DFT results

Calculations on GaSbO₄ (gallium antimonate) in I4₁md (without spin polarization) with r²SCAN yield a theoretical direct band gap of 1.73 eV.